First-principles data

* Y6ZnSe2S3 in C2/m: r²SCAN average Bader volume of Y 16.0 Å³, average Bader volume of Zn 31.6 Å³, average Bader volume of Se 30.9 Å³, average Bader volume of S 28.1 Å³
* Ba6Mg5In intermetallic in Immm: r²SCAN average Bader volume of Ba 35.6 Å³, average Bader volume of Mg 45.6 Å³, average Bader volume of In 53.3 Å³
* beta-Y5Mg24: r²SCAN average Bader volume of Y 22.6 Å³, average Bader volume of Mg 21.7 Å³
* Zr7Co2Pt2 in Imm2: r²SCAN average Bader volume of Zr 16.6 Å³, average Bader volume of Co 22.3 Å³, average Bader volume of Pt 27.8 Å³
* Sr5AgZn2 intermetallic in I4/mcm: r²SCAN average Bader volume of Sr 27.1 Å³, average Bader volume of Ag 60.9 Å³, average Bader volume of Zn 43.6 Å³
* NiPd2Al3 intermetallic in P4/mmm: r²SCAN average Bader volume of Ni 18.1 Å³, average Bader volume of Pd 21.4 Å³, average Bader volume of Al 6.5 Å³
* yttrium scandium gallium nitride (Y2Sc4Ga3N3) in C2/c: r²SCAN average Bader volume of Y 16.0 Å³, average Bader volume of Sc 10.4 Å³, average Bader volume of Ga 26.2 Å³, average Bader volume of N 14.9 Å³
* Ca2RhO4 in I41/acd: r²SCAN average Bader volume of Ca 11.9 Å³, average Bader volume of Rh 10.4 Å³, average Bader volume of O 13.1 Å³
* rubidium zinc gold selenide (RbZnAuSe2) in Cmme: r²SCAN+rVV10 average Bader volume of Rb 29.0 Å³, average Bader volume of Zn 13.9 Å³, average Bader volume of Au 26.9 Å³, average Bader volume of Se 32.3 Å³
* C6H6BrN5 in P2_1: r²SCAN+rVV10 average Bader volume of C 9.8 Å³, average Bader volume of H 4.7 Å³, average Bader volume of N 13.7 Å³, average Bader volume of Br 43.3 Å³
* Co2NbIn intermetallic in Fm-3m: r²SCAN average Bader volume of Co 13.8 Å³, average Bader volume of Nb 14.2 Å³, average Bader volume of In 16.0 Å³
* C12H10CuN6O3 in P-1: r²SCAN+rVV10 average Bader volume of Cu 10.6 Å³, average Bader volume of C 9.3 Å³, average Bader volume of O 16.5 Å³, average Bader volume of N 13.3 Å³, average Bader volume of H 5.0 Å³
* Sc6NiSb2 in P-62m: r²SCAN average Bader volume of Sc 14.1 Å³, average Bader volume of Ni 34.3 Å³, average Bader volume of Sb 39.4 Å³
* Ti8C4O3 in C2/m: r²SCAN average Bader volume of Ti 9.4 Å³, average Bader volume of C 12.8 Å³, average Bader volume of O 10.7 Å³
* BiTi2Se6 in C2/m: r²SCAN+rVV10 average Bader volume of Ti 9.7 Å³, average Bader volume of Bi 22.1 Å³, average Bader volume of Se 30.1 Å³
* cesium lanthanum cadmium oxide (CsLaCdO3) in P2_1/m: r²SCAN average Bader volume of Cs 36.2 Å³, average Bader volume of La 19.7 Å³, average Bader volume of Cd 20.8 Å³, average Bader volume of O 17.3 Å³
* monoclinic barium bismuthate in C2/m: r²SCAN average Bader volume of Ba 23.9 Å³, average Bader volume of Bi 14.5 Å³, average Bader volume of O 14.8 Å³
* BaSrMgSi2O7 in P2_1: r²SCAN average Bader volume of Ba 24.3 Å³, average Bader volume of Sr 17.2 Å³, average Bader volume of Mg 5.2 Å³, average Bader volume of Si 2.9 Å³, average Bader volume of O 17.4 Å³
* RbSnCl2F in P2_1/m: r²SCAN+rVV10 average Bader volume of Rb 26.0 Å³, average Bader volume of Sn 21.6 Å³, average Bader volume of Cl 31.6 Å³, average Bader volume of F 16.1 Å³
* AgMgAlCl6 in P-31c: r²SCAN average Bader volume of Ag 20.0 Å³, average Bader volume of Mg 5.5 Å³, average Bader volume of Al 4.2 Å³, average Bader volume of Cl 28.4 Å³
* BaHfSe3 in P-1: r²SCAN+rVV10 average Bader volume of Ba 28.3 Å³, average Bader volume of Hf 12.9 Å³, average Bader volume of Se 33.5 Å³
* Sc2Hf3Co2 in C2/m: r²SCAN average Bader volume of Sc 13.0 Å³, average Bader volume of Hf 20.7 Å³, average Bader volume of Co 23.4 Å³
* aluminum titanium nitride (Al3TiN4) in Pm-3m: r²SCAN average Bader volume of Al 3.4 Å³, average Bader volume of Ti 7.1 Å³, average Bader volume of N 13.0 Å³
* YMg2Co intermetallic in Cmcm: r²SCAN average Bader volume of Y 19.7 Å³, average Bader volume of Mg 11.7 Å³, average Bader volume of Co 41.3 Å³
* Sc4MgPtCu2 intermetallic in R-3m: r²SCAN average Bader volume of Sc 12.3 Å³, average Bader volume of Mg 9.0 Å³, average Bader volume of Pt 31.5 Å³, average Bader volume of Cu 29.2 Å³
* barium silver fluoride (BaAg6F12) in R-3m: r²SCAN average Bader volume of Ag 16.3 Å³, average Bader volume of Ba 22.1 Å³, average Bader volume of F 13.1 Å³
* C24H20BrNO3 in P1: r²SCAN+rVV10 average Bader volume of C 10.1 Å³, average Bader volume of H 6.5 Å³, average Bader volume of O 15.7 Å³, average Bader volume of N 10.9 Å³, average Bader volume of Br 37.2 Å³
* zirconium niobium tin carbide (ZrNbSnC) in P-3m1: r²SCAN average Bader volume of Zr 14.0 Å³, average Bader volume of Nb 14.1 Å³, average Bader volume of Sn 26.5 Å³, average Bader volume of C 13.3 Å³
* Y12Ni6Sn intermetallic in Im-3: r²SCAN average Bader volume of Y 20.1 Å³, average Bader volume of Ni 26.2 Å³, average Bader volume of Sn 48.2 Å³
* lanthanum bismuth oxide (La2Bi7O14) in P1: r²SCAN average Bader volume of La 19.2 Å³, average Bader volume of Bi 22.4 Å³, average Bader volume of O 15.4 Å³
* Mg8Pt2Ag intermetallic in Imm2: r²SCAN average Bader volume of Mg 7.4 Å³, average Bader volume of Pt 51.8 Å³, average Bader volume of Ag 46.5 Å³
* V2Ru intermetallic in Cmcm: r²SCAN average Bader volume of V 10.7 Å³, average Bader volume of Ru 18.1 Å³